Within r²SCAN, cubic rhenium trioxide (Pm-3m, cubic) is found to have a crystallographic density Dx of 7.40 g/cm3, an energy above the lowest-energy combination of other phases of -329 meV/atom and an electronic DOS g(EF) of 0.26 per eV per atom. When ReO3 (D0_9, Pm-3m) is measured, the density is 7.38 g/cm³. tetragonal CaMgC (P4/nmm, tetragonal) was studied in r2SCAN+rVV10, where its volume equals 15.5 A^3/atom. cubic ScHfOs2 (Fm-3m, cubic) was studied in PBEsol, where its net magnetization equals 0.00 Bohr magnetons per atom. Within r²SCAN, orthorhombic PrOsIrB2 (Fdd2, orthorhombic) is found to have a crystallographic density Dx of 11.92 g/cm3, an energy above the lowest-energy combination of other phases of -37 meV/atom and an electronic DOS g(EF) of 0.22 per eV per atom. Within r²SCAN, monoclinic lithium azide (C2/m, monoclinic) is found to have a crystallographic density Dx of 1.90 g/cm3, an energy above the lowest-energy combination of other phases of -2 meV/atom and a crystal binding energy relative to isolated atoms of 4.15 eV per atom. Measurements on it find a density of 1.83 g/cm³ (monoclinic). Within r2SCAN+rVV10, cubic LaY3 (Pm-3m, cubic) is found to have an E_form of 0.07 eV per atom. Ba2ScHO3 (I4mm) was studied in r2SCAN+rVV10, where its E_form equals -2.86 eV per atom. Within r²SCAN, tetragonal CaNi2P2 (I4/mmm, tetragonal) is found to have a min. plasma freq. over all directions of 4.39 eV, a largest principal plasma frequency of 5.36 eV, a square root of the Fermi-surface average of v_F² of 5.49 10⁵ m/s, a resistivity–mean free path product of 12.2 10⁻¹⁶ Ω m², a ρλ figure of merit along the optimum axis of 10.1 10⁻¹⁶ Ω m² and a ρ0λ along the worst transport axis of 13.7 10⁻¹⁶ Ω m².